Computed values

Q: What does r²SCAN give for Sr3Pd4Si2 [C2/m, no. 12]?
A: The elastic stiffness C46 is -5.4 GPa.

Q: What does r²SCAN give for Rb2YF5 [Pnma, no. 62]?
A: The electron band mass is 0.53 mₑ.

Q: What does r²SCAN give for GaPOS3 [P1, no. 1]?
A: The hole effective mass at 9° from [01−1] is 1.2 mₑ, the hole effective mass at 16° from [111] is 1.8 mₑ and the mh* (19° from a) is 4.1 mₑ.

Q: What does r²SCAN give for YVO4 [P4/nbm, no. 125]?
A: The number of 4d electrons per yttrium atom in filled states is 1.1, the centre of gravity of the occupied Y 4d states with respect to the top of the valence band is -3.23 eV, the number of 3d electrons per vanadium atom in filled states is 2.9, the centre of gravity of the occupied V 3d states with respect to the top of the valence band is -3.59 eV, the number of 2p electrons per oxygen atom in filled states is 4.8 and the centre of gravity of the occupied O 2p states with respect to the top of the valence band is -2.50 eV.

Q: What does r²SCAN give for Sc11Mg9Pt4 [Cmmm, no. 65]?
A: The calculated band gap with SOC is 0.00 eV.

Task: estimate the r²SCAN result for Ca8MgPd2 [C2/m, no. 12].
Answer: interband ε2 at 3 eV 3.1 and interband ε2 at 5 eV 3.0

Task: estimate the r²SCAN result for Y3Au4Sn2Si2 [Immm, no. 71].
Answer: formation enthalpy -0.8 eV/atom

Task: estimate the r²SCAN result for La12ScAl3 [P4/mmm, no. 123].
Answer: calculated band-gap energy 0.0 eV